Computed values

MACE-MPA-0 (machine-learned potential) predicts that ZrTa2C2Si in P-3m1 has an elastic stiffness constant C44 of 59.82 GPa, a polycrystalline Poisson's ratio ν (Hill average) of 0.329, a longitudinal wave velocity of the polycrystalline aggregate of 5.461 km s⁻¹, a S-wave velocity of the polycrystalline material of 2.754 km s⁻¹ and an elastic Debye temperature θD of 383.0 K.

PBEsol predicts that ThGa2 in I4_1/amd (+0.8% biaxial strain parallel to (001)) has a wavenumber of the lowest-lying optical phonon at the Brillouin zone centre (negative if imaginary) of 54.05 cm-1.

PBE predicts that InAlO3 in Pm-3m (remark: doubtful) has an electronic density of states near the Fermi level (within about 0.2 eV) of 0.270 states/eV per atom.

PBEsol gives perovskite barium zirconium sulfide in Pnma (+3% biaxial strain parallel to (010)) an electron band mass of 0.29 m0.

PBE predicts that IrCoSi2 in Pmc2_1 has an electronic density of states near the Fermi level (within about 0.2 eV) of 0.343 states/eV per atom.

PBEsol gives In6N5P in P3m1 a V/N of 16.8 Å³/atom.

PBEsol gives Au9InSnSb in P4mm (remark: doubtful: it includes the strain energy of another functional's geometry) an enthalpy of formation of -0.03 eV atom⁻¹.

PET-OMat-S (machine-learned potential) gives In2Al2GaP5 in C2 an enthalpy of formation of -0.43 eV atom⁻¹.

PBEsol gives ZrTa in Cmmm a bulk modulus B0 of 142 GPa.

PBEsol gives CdPbSSe in R3m (+0.5% biaxial strain parallel to (11-20)) a V/N of 24.0 Å³/atom.

LDA predicts that Hf3Zr3C2N2 in Pm has a calculated VBM–CBM gap of 0.00 eV.

r²SCANh predicts that ScPb2TaO6 in Pmm2 has a calculated VBM–CBM gap of 3.67 eV.

PBEsol gives ScGaN2 in R-3m an enthalpy of formation of -1.13 eV atom⁻¹.

MACE-MPA-0 (machine-learned potential) gives BaCaIrO4 in I4mm an enthalpy of formation of -2.00 eV atom⁻¹.

revPBE predicts that lanthanum yttrium oxide (LaYO3) in P3m1 (remark: doubtful: it includes the strain energy of another functional's geometry) has an enthalpy of formation of -3.25 eV atom⁻¹.

PBEsol gives MnFe2Pd3 in P4/mmm (+4.5% shear strain between [001] and [100]) an electronic density of states near the Fermi level (within about 0.2 eV) of 0.731 states/eV per atom, a spin polarisation of the electronic states near the Fermi level of -60.62 % and a largest on-site spin moment of 3.778 μB.

LDA gives a freestanding sheet of V2S3Se (in the unit cell of Mo2S3Se) a net magnetization of 0.05 Bohr magnetons per atom.

LDA predicts that α-lithium aluminate (-0.5% biaxial strain parallel to (11-20)) has a lattice parameter c of 13.90 angstrom, a crystallographic density Dx of 3.546 g/cc, an average nearest-neighbor distance of 1.933 angstrom, a minimum distance from Li to its nearest neighbors of 2.060 angstrom, a longest Li bond length in the first coordination shell of 2.066 angstrom and a strain perpendicular to the (11-20) plane of 0.150 %. In the lab, unstrained LiAlO2 (α, NaHF2 type, R-3m) shows a = 2.801, c = 14.214 Å. In the lab, unstrained LiAlO2 (α, R-3m) shows a density of 3.401 g/cm³.

PBEsol gives LaYAl2O6 in P-3m1 (remark: without LO-TO splitting) a maximum zone-center phonon frequency (no LO-TO splitting) of 874 cm-1.

optB88-vdW gives BaSrHf2O6 in Fm-3m an enthalpy of formation of -3.79 eV atom⁻¹.

PBE gives ZrSi7C8 in R3m an enthalpy of formation of -0.17 eV atom⁻¹.

GFN1-xTB (tight binding) predicts that In3PAs2 in P3m1 has a GH of 16.56 GPa, a Young's modulus E in the Hill approximation of 45.34 GPa, an elastic stiffness constant C11 of 83.15 GPa, an elastic stiffness constant C12 of 46.42 GPa, an elastic stiffness constant C13 of 41.91 GPa and an elastic stiffness constant C33 of 90.68 GPa.

HSE06@PBE gives Cd3STe2 in Cm (-2.4% biaxial strain parallel to (001)) a calculated VBM–CBM gap of 0.88 eV.

PBEsol predicts that GeSi3O8 in C2 (+1% biaxial strain parallel to (001)) has a directionally averaged hole effective mass (harmonic mean) of 2.344 m0.